Simulation summary

Within rev-vdW-DF2, cadmium substituting for gallium in hexagonal Au9Ga2Bi (P6/mmm, #191) (1 in 6) (remark: doubtful: it includes the strain energy of another functional's geometry) is found to have a substitution energy of 0.50 eV.
Within HSE06, the (110) facet of orthorhombic VSnS4 (Imma, #74) (4.9 Å film) is found to have a largest local magnetic moment (spin contribution) of 0.969 μB.